We ran DFT (r2SCAN) on an O atom (bonded to 1 In, 1 Ga and 3 Zn; 3.21 Å from the defect) at an O vacancy holding two H (charge +2; as one H on metal and a hydroxyl; the missing O was bonded to 1 Ga and 3 Zn; nearest metals Zn at 1.8 Å, Zn at 1.9 Å, Zn at 2.7 Å, Ga at 3.1 Å and In at 3.4 Å) in InGaZnO$_4$ in the amorphous phase (remark: such values missed their lab check; a learned potential made the glass) and found that its oxygen-17 quadrupolar coupling C_Q is -2.82 MHz and its asymmetry η$_Q$ of the quadrupole coupling tensor is 0.81.
We ran transition-state theory on rev-vdW-DF2//r2SCAN+rVV10 on the reaction O-H* + CoCp2 → O-Co(C5H5)* + CpH (CoCp2 = bis(cyclopentadienyl)cobalt) on SiOCH, modeled as methylated amorphous SiO$_2$ with 2.8 Si-CH$_3$ and 1.4 OH per nm² (10 Pa gas pressure, 1.45 nm² cell) (remark: this method missed its lab check on sticking probabilities; a spin crossing wasn't calculated; its electronic state is in doubt; one patch of a glass that a learned potential made; the slab may have a lower form) and found that its log10 of the site-normalized net reaction rate in s⁻¹ at 150 °C, with competing channels neglected is -11.0, its log10 of the site-normalized net reaction rate in s⁻¹ at 250 °C, with competing channels neglected is -8.1, its log10 of the site-normalized net reaction rate in s⁻¹ at 350 °C, with competing channels neglected is -6.1 and its log10 of the site-normalized net reaction rate in s⁻¹ at 450 °C, with competing channels neglected is -4.9.
When a Zr atom occupying a Hf lattice site (Zr$_{Hf}$) in monoclinic HfO$_2$ (charge -1, spin 1/2, about C1 symmetry, nucleus: Zr with 7 O at 2.11 to 2.30 Å, part of the defect and with the most spin) is calculated with DD-PBE0 on HSE06 geometries (remark: hardly checked against measurements for such a metal; much of the isotropic part may be the PAW potential's error; the isotropic part is numerically unsure by about 3 MHz; the orbital term is left out, and may be large; the isotropic part lacks core polarization), the isotropic component of the ⁹¹Zr hyperfine tensor is 87.4 MHz.